Computed values

Compound  Symmetry  System  Functional  Remark  Result
InScO3  R3m  -  PBEsol  -  orientationally averaged effective hole mass (harmonic average) 0.689 m_e; arithmetic mean of the Voigt and Reuss shear moduli 57.76 GPa; E_VRH 155.2 GPa; single-crystal elastic constant C11 265.7 GPa; single-crystal elastic constant C12 177.8 GPa
In3Ga3S2Se4  Cm  -  r2SCAN+D3(BJ)  -  orientationally averaged effective hole mass (harmonic average) 0.342 m_e
KAuO2  Cmcm  +1% uniaxial strain along [001]  PBE+D3  doubtful  orientationally averaged effective hole mass (harmonic average) 2.268 m_e
Sn3N4  I-43d  -  r²SCAN  doubtful  orientationally averaged effective hole mass (harmonic average) 1.276 m_e
orthorhombic SiS2  Ibam  at 8 gigapascals  LDA  -  orientationally averaged effective hole mass (harmonic average) 0.803 m_e
KInS2  R-3m  +1.5% biaxial strain parallel to (0001)  PBE  -  orientationally averaged effective hole mass (harmonic average) 0.732 m_e
polar orthorhombic ZrO2  -  -  PBEsol  -  orientationally averaged effective hole mass (harmonic average) 1.929 m_e
MgZnSSe  P3m1  -  GLLB-SC  -  orientationally averaged effective hole mass (harmonic average) 0.404 m_e
TaNb2VO10  Pm  -  PBE+U  -  orientationally averaged effective hole mass (harmonic average) 2.179 m_e
AlB3N3P  Pmm2  -  revPBE+D3(BJ)  -  orientationally averaged effective hole mass (harmonic average) 0.916 m_e
Zn2SSe  P3m1  +2.25% biaxial strain in the (0001) plane  LAK  -  orientationally averaged effective hole mass (harmonic average) 0.427 m_e; energy difference ΔE with respect to the unstrained lattice 10.03 meV atom⁻¹; half-trace of the in-plane stress tensor (compression negative) 3.064 GPa
Sc3In2N5  I4/mmm  -0.75% biaxial strain parallel to (110)  PBEsol  doubtful: the gap is so narrow that the bands may be inverted  orientationally averaged effective hole mass (harmonic average) 0.477 m_e
NaZnHCl2  Pmmm  at 15 GPa  PBE  -  orientationally averaged effective hole mass (harmonic average) 0.951 m_e
Hf3ZrO8  P-1  -  revTPSS  doubtful  orientationally averaged effective hole mass (harmonic average) 1.229 m_e
SnGe7S2Se6  Pm  (001) plane strained biaxially by +1.6%, remaining dimensions unchanged  rev-vdW-DF2  -  orientationally averaged effective hole mass (harmonic average) 0.603 m_e; energy difference ΔE with respect to the unstrained lattice 3.168 meV atom⁻¹; half-trace of the in-plane stress tensor (compression negative) 1.405 GPa
BaSrSnTiO6  Pmmm  +1% uniaxial strain along [001]  PBEsol  -  orientationally averaged effective hole mass (harmonic average) 1.070 m_e; energy difference ΔE with respect to the unstrained lattice 0.964 meV atom⁻¹; uniaxial tensile stress (negative in compression) 2.570 GPa
Hg11Ga4P4Cl16  C2/m  -  LDA  doubtful  orientationally averaged effective hole mass (harmonic average) 2.310 m_e
KLaZr2O6  I-42m  -3.6% biaxial strain in the (001) plane  r²SCAN  -  orientationally averaged effective hole mass (harmonic average) 1.335 m_e; energy difference ΔE with respect to the unstrained lattice 35.84 meV atom⁻¹; half-trace of the in-plane stress tensor (compression negative) -11.66 GPa
Ga3Al3As2Sb4  Cm  -2.4% biaxial strain parallel to (100)  r²SCAN  -  orientationally averaged effective hole mass (harmonic average) 0.204 m_e; energy difference ΔE with respect to the unstrained lattice 13.32 meV atom⁻¹; half-trace of the in-plane stress tensor (compression negative) -3.365 GPa
GeSi5  Imm2  +1.2% [100]/[001] shear strain  PBEsol  -  orientationally averaged effective hole mass (harmonic average) 0.203 m_e; energy difference ΔE with respect to the unstrained lattice 0.658 meV atom⁻¹; shear stress component 0.857 GPa
AlPO4  I-4  -  WC  -  orientationally averaged effective hole mass (harmonic average) 4.232 m_e
W2MoO9  Cmmm  uniaxial [001] strain of +0.75%  PBEsol  doubtful: the gap is so narrow that the bands may be inverted  orientationally averaged effective hole mass (harmonic average) 1.866 m_e
Zn2STe  P-4m2  -2.25% biaxial strain in the (110) plane, other dimensions held  GLLB-SC  -  orientationally averaged effective hole mass (harmonic average) 0.276 m_e
Li2P3  C2/m  -  LDA  -  orientationally averaged effective hole mass (harmonic average) 0.690 m_e